Simulation summary

formula, system, theory, remark, result
wet-etch step in which HCl in water breaks the Si-O bond of the SiO2 cluster model SiF3-OSi(OH)3, "3 additional explicit water molecules, 1 M preassociated etchant, associative pathway", ωB97M-V/SMD//B3LYP-D4, this method missed its lab check; the change with temperature is unreliable, "Gibbs energy barrier at 80 °C (largest rise from the reactants or any minimum reached first) 81.9 kJ/mol; log10 of the Eyring rate per bond in s⁻¹ (80 °C, 1 mol/L of preassociated etchant) 0.7"
silicon nitride wet-etch step in which two HF molecules cleave the Si-N bond of the model cluster Si(NH2)3-NHSiH3 in water, "3 additional explicit water molecules, 1 M preassociated etchant, associative pathway", ωB97M-V/SMD//B3LYP-D4, "this method missed its lab check; the change with temperature is unreliable; probably overstates the barrier, as another protonated group would leave first; ωB97M-V's Si-N barriers are far below those from measured etch rates", "Gibbs energy barrier at 80 °C (largest rise from the reactants or any minimum reached first) 47.9 kJ/mol; log10 of the Eyring rate per bond in s⁻¹ (80 °C, 1 mol/L of preassociated etchant) 5.8"
rupture of the Si–O bond of SiF3-OSiH3 (a molecular model of SiO2) by F⁻-assisted water attack in aqueous medium, "plus 3 explicit H2O, etchant conc. 1 M, proceeding associatively", ωB97M-V/SMD//B3LYP-D4, this method missed its lab check; the change with temperature is unreliable, "Gibbs energy barrier at 80 °C (largest rise from the reactants or any minimum reached first) 59.8 kJ/mol; log10 of the Eyring rate per bond in s⁻¹ (80 °C, 1 mol/L of etchant) 4.0"
Ge-H cleavage by OH⁻(aq) in Ge(OH)3-H, "plus 3 explicit H2O, etchant conc. 1 M, proceeding associatively", ωB97M-V/SMD//B3LYP-D4, this method missed its lab check; the change with temperature is unreliable; ωB97M-V's barriers for Ge and SiGe are far above those from measured etch rates, "Gibbs energy barrier at 80 °C (largest rise from the reactants or any minimum reached first) 103.2 kJ/mol; log10 of the Eyring rate per bond in s⁻¹ (80 °C, 1 mol/L of etchant) -2.4"
wet-etch step in which HCl in water breaks the Al-O bond of the Al2O3 cluster model Al(OH)2(H2O)-OAl(OH)2(H2O), "reactants plus 3 explicit H2O, preformed etchant complex conc. 1 M, incoming group attaches to the metal first", ωB97M-V/SMD//B3LYP-D4, "this method missed its lab check; the change with temperature is unreliable; the metal has fewer neighbors than in many solids, so may react far more easily than its film; the metal may hold too few waters; ωB97M-V's barriers on metals are below measured ones; forms with a further bridge, which can be much lower, were left out", "Gibbs energy barrier at 80 °C (largest rise from the reactants or any minimum reached first) 62.8 kJ/mol; log10 of the Eyring rate per bond in s⁻¹ (80 °C, 1 mol/L of preassociated etchant) 3.6"
Si–N bond cleavage in the silicon oxynitride cluster model Si(OSiH3)2(NH2)-NHSiH3 by F⁻ in aqueous solution, "plus 3 explicit H2O, etchant conc. 1 M, proceeding associatively", ωB97M-V/SMD//B3LYP-D4, this method missed its lab check; the change with temperature is unreliable; ωB97M-V's Si-N barriers are far below those from measured etch rates, "Gibbs energy barrier at 80 °C (largest rise from the reactants or any minimum reached first) 95.6 kJ/mol; log10 of the Eyring rate per bond in s⁻¹ (80 °C, 1 mol/L of etchant) -1.3"
"aqueous cleavage of the In-O bond of In(OH)2(H2O)-OSn(OH)3 (a cluster model of an oxide of In, Ga, Zn or Sn, such as IGZO or ITO) by HF", "plus 3 explicit H2O, etchant conc. 1 M, route beginning with attachment of the incoming group to the metal", ωB97M-V/SMD//B3LYP-D4, "this method missed its lab check; the change with temperature is unreliable; the metal has fewer neighbors than in many solids, so may react far more easily than its film; the metal may hold too few waters; ωB97M-V's barriers on metals are below measured ones; forms with a further bridge, which can be much lower, were left out", "Gibbs energy barrier at 80 °C (largest rise from the reactants or any minimum reached first) 51.3 kJ/mol; log10 of the Eyring rate per bond in s⁻¹ (80 °C, 1 mol/L of etchant) 5.3"
F⁻-promoted hydrolytic cleavage of the Si–N bond of Si(NH2)3-NHSiH3 (a cluster representing silicon nitride) in water, "plus 3 explicit H2O, etchant conc. 1 M, proceeding associatively", ωB97M-V/SMD//B3LYP-D4, this method missed its lab check; the change with temperature is unreliable; ωB97M-V's Si-N barriers are far below those from measured etch rates, "Gibbs energy barrier at 80 °C (largest rise from the reactants or any minimum reached first) 101.2 kJ/mol; log10 of the Eyring rate per bond in s⁻¹ (80 °C, 1 mol/L of etchant) -2.1"
the aqueous cleavage of the Al-O bond of Al(OH)2(H2O)-OAl(OH)2(H2O) (a cluster model of Al2O3) by NH3, "3 further explicit waters, etchant at 1 mol/L, a path on which the metal first binds the new group", ωB97M-V/SMD//B3LYP-D4, "this method missed its lab check; the change with temperature is unreliable; the metal has fewer neighbors than in many solids, so may react far more easily than its film; the metal may hold too few waters; ωB97M-V's barriers on metals are below measured ones; forms with a further bridge, which can be much lower, were left out", "Gibbs energy barrier at 80 °C (largest rise from the reactants or any minimum reached first) 50.9 kJ/mol; log10 of the Eyring rate per bond in s⁻¹ (80 °C, 1 mol/L of etchant) 5.3"
the aqueous cleavage of the Ti-N bond of Ti(OH)3-NH2 (a cluster model of the oxidised surface of a nitride of Ti) by HCl, "3 further explicit waters, etchant at 1 mol/L, its parts already together, a path on which the metal first binds the new group", ωB97M-V/SMD//B3LYP-D4, "this method missed its lab check; the change with temperature is unreliable; a lower path may exist; the metal has fewer neighbors than in many solids, so may react far more easily than its film; the metal may hold too few waters; ωB97M-V's barriers on metals are below measured ones", "Gibbs energy barrier at 80 °C (largest rise from the reactants or any minimum reached first) 116.8 kJ/mol; log10 of the Eyring rate per bond in s⁻¹ (80 °C, 1 mol/L of preassociated etchant) -4.4"
H3O⁺-assisted Ge–O bond scission of GeH3-OH by aqueous HF, "3 additional explicit water molecules, 1 M preassociated etchant, associative pathway", ωB97M-V/SMD//B3LYP-D4, "this method missed its lab check; the change with temperature is unreliable; rough, as its top isn't a saddle", "Gibbs energy barrier at 80 °C (largest rise from the reactants or any minimum reached first) 23.1 kJ/mol; log10 of the Eyring rate per bond in s⁻¹ (80 °C, 1 mol/L of preassociated etchant) 9.5"
"the aqueous cleavage of the Zn-O bond of Zn(OH)(H2O)2-OIn(OH)2(H2O) (a cluster model of an oxide of In, Ga, Zn or Sn, such as IGZO or ITO) by oxalic acid", "3 further explicit waters, etchant at 1 mol/L, a path on which the metal first binds the new group", ωB97M-V/SMD//B3LYP-D4, "this method missed its lab check; the change with temperature is unreliable; rough, as its top isn't a saddle; the metal has fewer neighbors than in many solids, so may react far more easily than its film; the metal may hold too few waters; ωB97M-V's barriers on metals are below measured ones; forms with a further bridge, which can be much lower, were left out", "Gibbs energy barrier at 80 °C (largest rise from the reactants or any minimum reached first) 43.6 kJ/mol; log10 of the Eyring rate per bond in s⁻¹ (80 °C, 1 mol/L of etchant) 6.4"